| Crystal | Symmetry | Case | Method | Result |
|---|---|---|---|---|
| TiZn2Si | P4/mmm | -1% biaxial strain in the (001) plane | PBEsol+DMFT | long-time d-shell moment in the paramagnet (maximum over sites) 0.151 μB; largest instantaneous d-shell magnetic moment 1.693 μB; quasiparticle mass enhancement factor m*/mb 1.139 |
| TaNb3C4 | I4/mmm | - | DFT-HSE06 | atomic volume 11.0 Å^3/atom |